SiCl4 adsorbed on Ru/Si-terminated CsCl-type RuSi(110) precovered with 6.2 Cl per nm² (0.97 nm² cell) was studied in RPBE//rev-vdW-DF2 (remark: the same calculation in rev-vdW-DF2 missed its lab check on clean surfaces), where its adsorption energy (negative if bound) equals 0.20 eV and its change in adsorption energy from the clean surface (positive if weaker) equals -0.20 eV.

The etch step (*Ge)(*GeH)2Ge• + CH3F(g) → (*Ge)(*GeH)2GeF + CH3(g) (the dangling bond taking F from CH3F) on slab of Ge(110) whose top-layer atoms are each capped with one H (1.36 nm² cell) was studied in transition-state theory on RPBE//r2SCAN+rVV10 (remark: r2SCAN+rVV10 missed its lab check on barriers; semilocal DFT tends to lower or remove radicals' barriers), where its log10 of the rate of crossing the barrier in s⁻¹ (from the gas at 1 Torr, per free site, 25 °C) equals -13.7, its log10 of the rate of crossing the barrier in s⁻¹ (from the gas at 1 Torr, per free site, 250 °C) equals -6.1 and its log10 of the rate of crossing the barrier in s⁻¹ (from the gas at 1 Torr, per free site, 600 °C) equals -1.8.

Within BEEF-vdW on rescaled rev-vdW-DF2 geometries, S diffusion into the Pd(111) surface (1.7 S atoms/nm², from its most stable site on the surface to that up to 2.15 Å deep) (remark: not checked against measurements) is found to have an overall barrier (without zero-point energy) of 1.42 eV.

Within GGA-PBEsol, the band of the bend of OH bonded to three Zn (the lower in wavenumber of 2 such; one mode per cell) at the reacting site before the step O-H* + HfCl4 → O-HfCl3* + HCl on hydroxylated wurtzite ZnO(0001) (5.6 bridging OH/nm²) (1.1 nm² cell) (remark: such values missed their lab check in r2SCAN+rVV10; the slab has an unscreened polarization field; less sure, as it couples to atoms that were held) is found to have a harmonic wavenumber of 415 cm-1.

the first intermediate in the aqueous cleavage of the Si-Si bond of Si(SiH3)F2-SiH3 (a cluster model of silicon) by water (6 further explicit waters, in pure water, associative path; at this point: adduct) was studied in B3LYP-D4/C-PCM, where its Si-Si distance (bond to the leaving group) equals 2.359 Å, its Si-O distance (new bond) equals 1.709 Å and its angle between the new bond and the bond to the leaving group equals 118 degrees.

Hf/Os(0001) (single adatom) was studied in r2SCAN+rVV10 (remark: this method missed its lab check on metal adatoms), where its adsorption energy from the free atom (negative if bound) equals -7.702 eV.

Co(CH3N(CH2)CH2CH2N(CH3)CH3) adsorbed on Al/Co-terminated CoAl(110) precovered with 2.2 I per nm² (0.91 nm² cell) was studied in optB88-vdW//rev-vdW-DF2 (remark: the same calculation in rev-vdW-DF2 missed its lab check on clean surfaces), where its formation energy (against Co(s), CH4(g), NH3(g) and H2(g)) equals 5.05 eV and its change in adsorption energy from the clean surface (positive if weaker) equals -0.09 eV.

Bi_Nb in niobium metal in Im-3m, #229 was studied in r2SCAN meta-GGA (remark: not checked against measurements), where its solution energy (against bulk Bi) equals -0.19 eV.

A neutral Se atom on P's site in InP (001) (clean, 2x4 mixed-dimer reconstruction) (2.77 nm² cell) was studied in HSE06-D3(BJ)//r2SCAN+rVV10 (remark: r2SCAN+rVV10 missed its lab check; the reference's carrier lies at the surface, so it depends on that one's depth), where its segregation energy from the seventh atomic layer to the top atomic layer (negative if favourable) equals -0.90 eV, its segregation energy from the seventh atomic layer to the third atomic layer (negative if favourable) equals -0.55 eV and its segregation energy from the seventh atomic layer to the fifth atomic layer (negative if favourable) equals -0.13 eV.

Within LAK on r2SCAN geometries, an O atom (bonded to 2 In and 1 Ga; 3.24 Å from the defect) at an O vacancy (charge 0; the missing O was bonded to 2 In and 1 Ga; nearest metals In at 1.7 Å, Ga at 1.8 Å, In at 2.6 Å, Zn at 3.7 Å and Ga at 3.8 Å) in non-crystalline In–Ga–Zn oxide with [In]:[Ga]:[Zn] = 10:1:1 (remark: such values missed their lab check; a learned potential made the glass) is found to have a quadrupole coupling C_Q of ¹⁷O of -4.23 MHz.

Within r2SCAN+rVV10//rev-vdW-DF2, the elementary step NH3* + F* → NH2* + HF* on Al/Ru-terminated RuAl(110) (remark: the same calculation in rev-vdW-DF2 missed its lab check; the slab's lower magnetic state isn't used) is found to have an activation barrier from the separately adsorbed reactants of 1.27 eV.

Within HISS, P on Si's site in ZrSiO4 in I41/amd (net spin 1 μB at charge -2 and 0 μB at charge -3, in a metastable form at charge -2) (remark: it has rearranged away from the named sites; one charge is never the lowest (negative U); such barriers missed their lab check, and real ones can be far lower) is found to have a classical capture barrier from the configuration-coordinate curves (electron capture at charge -2) of 0.00 eV, a Marcus capture barrier (electron capture at charge -2) of 0.00 eV and a Marcus capture barrier (hole capture at charge -3) of 2.40 eV.

Within HSE06 hybrid DFT, extra O atom at an interstitial site near the amorphous HfO2/amorphous Al2O3 interface (0.1 Å into the amorphous Al2O3 from interface 2, bonded to 1 Al + 2 Hf + 1 O at charge 0, bonded to 1 Al + 2 Hf at charge -2, Fermi level at the VBM of amorphous HfO2, against O2 molecules) (remark: one site in one model; not checked against measurements) is found to have a formation energy (charge -2) of 4.29 eV.

Within HSE06 on r2SCAN geometries, an O atom (bonded to 2 In and 2 Zn; 3.54 Å from the defect) at an O vacancy (charge +2; the missing O was bonded to 4 In; nearest metals In at 2.3 Å, In at 2.4 Å, In at 2.4 Å, Zn at 2.8 Å and In at 3.3 Å) in non-crystalline In–Ga–Zn oxide with [In]:[Ga]:[Zn] = 1:1:2 (remark: such values missed their lab check; a learned potential made the glass; includes a lasting rearrangement of the glass) is found to have a quadrupole coupling C_Q of ¹⁷O of 1.92 MHz.

Ta on Pd's site in Pd2Si in P-62m (the lowest of the inequivalent sites, rich limits set by the pure elements or spontaneous vacancies, ignoring other compounds) was studied in PBEsol on r2SCAN geometries (remark: not checked against measurements), where its solution energy (Pd-rich, Ta from bulk Ta) equals 1.23 eV and its solution energy (Si-rich, Ta from bulk Ta) equals 0.08 eV.

Within r2SCAN molecular dynamics, the recoil ejection of Mo from the surface of molybdenum (110) (clean starting surface, added hydrogen coverage 21.5 nm⁻²) (kick along the outward normal to the Mo atom, which has 10 Mo-Mo and 4 Mo-H bonds to the surface and lies 1.17 Å below the highest atom, 0.84 nm² cell at 0 K, one trajectory after a recoil of 10.13 eV) is found to have a gain in potential energy (at 112.48 fs) of 8.46 eV, a gain in potential energy (at 149.63 fs) of 9.04 eV and a gain in potential energy (at 202.14 fs) of 9.11 eV.

The etch reaction ScF3(s) + 3 C2H6(g) → Sc(C2H5)3(g) + 3 HF(g) of ScF3(s) in Pm-3m was studied in rev-vdW-DF2//r2SCAN+rVV10 (remark: only r2SCAN+rVV10 has a lab check's verdict), where its overall reaction energy per atom removed equals 11.13 eV.

antipolar o-Hf0.5Zr0.5O2 (Pbca) with 6.25% Er cation substitution compensated by 1.56% vacancies on the O sublattice (clamped to the polar phase's (111) plane at 0% biaxial strain, in its own lowest orientation, one quasi-random Hf15Zr15Er2O63 cell) was studied in GGA-PBEsol (remark: not checked against measurements), where its energy relative to the polar Pca21 film equals -10.4 meV per formula unit.

Within RPBE//r2SCAN+rVV10, the reaction Hf* + 4 F* + 3 C2H6(g) → Hf vacancy + HfF(C2H5)3(g) + 3 HF(g) at a top Hf atom (originally bonded to 6 F) on HfF4 (-111) (1.78 nm² cell) (remark: r2SCAN+rVV10 missed its lab check on which materials etch) is found to have an overall reaction energy per atom removed of 8.64 eV.

The Zn_Al–Li_Al center in w-aluminum nitride (charge -1, spin 1, about Cs symmetry, nucleus: N with 3 Al at 1.83 to 1.85 Å and 1 Li at 1.93 Å, 3.41 Å from the atom with the most spin, mean of 2 alike) was studied in HSE06 hybrid DFT, where its isotropic ¹⁴N hyperfine coupling a equals 2.10 MHz, its axial ¹⁴N hyperfine coupling b (A∥ = a + 2b) equals 1.10 MHz, its quadrupole coupling eQVzz/h of ¹⁴N equals -0.53 MHz, its field-gradient asymmetry η equals 0.32, its net spin on the atom (in its Voronoi cell) equals 0.052 electrons and its net s spin on the atom (in its PAW sphere) equals 0.002 electrons.

the cleavage of the Al–O bond by HCl in water for the Al(OH)F(H2O)-OAl(OH)2(H2O) cluster model of Al2O3 (3 further explicit waters, etchant at 1 mol/L, its parts already together, a path on which the metal first binds the new group) was studied in ωB97M-V/SMD//B3LYP-D4 (remark: this method missed its lab check; the metal has fewer neighbors than in many solids, so may react far more easily than its film; the metal may hold too few waters; ωB97M-V's barriers on metals are below measured ones; forms with a further bridge, which can be much lower, were left out), where its gas-phase electronic part of the Gibbs energy barrier at 25 °C equals 78.2 kJ/mol, its continuum solvation part of the Gibbs energy barrier at 25 °C equals -8.9 kJ/mol, its zero-point part of the Gibbs energy barrier at 25 °C equals -4.4 kJ/mol, its thermal enthalpy part of the Gibbs energy barrier at 25 °C equals 1.2 kJ/mol and its entropic (-TΔS) part of the Gibbs energy barrier at 25 °C equals -3.1 kJ/mol.

The reaction NH2* + H2O2 → OOH* + NH3 (surface group's replacement) on GaN(10-10), with one NH2 on each top Ga and one H on each top N (0.99 nm² cell) was studied in HSE06-D3(BJ)//r2SCAN+rVV10 (remark: not checked against measurements; includes a rearrangement after desorption), where its desorption energy of the gaseous product equals -0.52 eV.

Within GGA-PBEsol, Zr_Rh at the Σ5 (310)[001] STGB of CsCl-type RhAl (one solute atom per 0.84 nm²) (remark: not checked against measurements) is found to have a Rice-Wang change in the work of separation per solute atom (negative if embrittling) (solute at its most stable site on either fracture surface) of -0.37 eV.

An In atom (with a share of the trapped electrons; neighbours O at 2.14, 2.16, 2.19, 2.22 and 2.29 Å; nearest metal In at 2.86 Å; 2.12 Å from the defect) at an O vacancy (charge 0; the missing O was bonded to 4 In; nearest metals In at 1.9 Å, In at 2.1 Å, In at 2.3 Å, In at 2.8 Å and In at 3.9 Å) in amorphous In2O3 was studied in r2SCAN meta-GGA (remark: such values missed their lab check, which had only other elements; a learned potential made the glass; the structure isn't a minimum in HSE06; it may ionize in a larger cell), where its quadrupole coupling C_Q of ¹¹⁵In equals -148 MHz and its field-gradient asymmetry η equals 0.31.

The etch step (*Si)2(*SiH)Si• + CH2F2(g) → (*Si)2(*SiH)SiF + CH2F(g) (the dangling bond taking F from CH2F2) on Si(100)-(2×1), with one H on each dimer atom (1.18 nm² cell) was studied in r2SCAN+rVV10 (remark: its k-points omit Γ, so the gap may be too wide), where its lowest unoccupied level of the slab (after the step, with any gaseous product gone, relative to vacuum) equals -3.79 eV.

Within HSE06 hybrid DFT, monoclinic (P21/c) Hf0.5Zr0.5O2 with Y on 3.12% of the cation sites and F on 1.56% of the anion sites (stress-free, one quasi-random Zr16Hf15YO63F cell) (remark: not checked against measurements) is found to have a calculated band gap (counting any defect levels) of 5.47 eV.

Within r2SCAN+rVV10//rev-vdW-DF2, solid Ti(C3H9SSi)2(C5H5)2 (C3H9SSi has SMILES C[Si](C)(C)[S-]) (molecular crystal, space group P21/c, 8 formula units per primitive cell) (remark: the same calculation in rev-vdW-DF2 missed its lab check on differences between like compounds) is found to have a static sublimation energy (no vibrations) of 138.6 kJ/mol and a sublimation enthalpy at 298 K (estimated as the static energy minus 2RT) of 133.7 kJ/mol.

The ligand transfer O* + Hacnac → O-H* + acnac* (acnac = 4-iminopent-2-en-2-olate), which hands acnac to a top Ga atom (originally bonded to 3 O) on bare β-Ga2O3(010) (1.37 nm² cell) was studied in RPBE//r2SCAN+rVV10 (remark: not checked against measurements; the surface is metastable, as it has a lower form), where its adsorption energy before reaction (negative if bound) equals -0.88 eV, its reaction energy (from the separated reactants to the product) equals -1.43 eV and its reaction energy (from the separated reactants to the product, in the surface's lowest form found) equals -2.35 eV.

Within r2SCAN + T-matrix and Boltzmann transport, H_P in zinc-blende boron phosphide (charge -1, 1 unpaired electron, H relaxed off the site, no free-carrier scattering, 1e20 defects/cm³) (remark: this method missed its lab check on dopants that give free carriers; leaves out scattering by the defect's spin or reorientation) is found to have a lattice thermal conductivity at 300 K (free paths limited by boundaries to 20 nm) of 24.7 W/(m K), a lattice thermal conductivity at 300 K (free paths limited by boundaries to 100 nm) of 51.3 W/(m K) and a lattice thermal conductivity at 300 K (free paths limited by boundaries to 1000 nm) of 90.3 W/(m K).

F impurity at the bcc W Σ9 (114)[1-10] symmetric tilt GB (interstitial, 1.17 solute atoms per nm²) was studied in PBEsol + spin-orbit coupling + Landauer transport (remark: the same calculation in r2SCAN missed its lab check on pure metals' clean boundaries; may not be converged), where its specific resistance added to the clean boundary's equals 0.080 fΩ m², its specific resistance equals 1.68 fΩ m², its mean electron reflection probability equals 57.5 % and its Landauer conductance per area equals 0.3426 ×10¹⁵ S/m².

Within optB88-vdW//rev-vdW-DF2, the reaction Ir(acac)(CO)2* → Ir(CO)2* + acac* on Ir(100) (acac: acetylacetonate) (remark: the same calculation in rev-vdW-DF2 missed its lab check; it probably has a faster way to split; only an estimate, as no saddle converged) is found to have an activation barrier from the adsorbed reactant of 0.56 eV and an energy of the transition state relative to the gas-phase reactant of -2.81 eV.

Bromine diffusing interstitially in tantalum mononitride in P-62m, #189 (at rest Br takes a site of N and pushes that atom out, in the fastest direction, along [001], under 1 bar of Br2, as if the solution stayed dilute and no compound formed) was studied in PBEsol + harmonic transition-state theory on rescaled r2SCAN geometries and vibrations (remark: not checked against measurements; the small cell strains the interstitial, raising its energy; the small cell strains the saddle, raising its energy; one saddle of the network is mostly a move of host atoms, with an assumed prefactor; a lower path may have been missed), where its log10 of the permeability in atoms/(m s) (100 °C) equals -148.3, its log10 of the permeability in atoms/(m s) (400 °C) equals -74.4 and its log10 of the permeability in atoms/(m s) (800 °C) equals -40.2.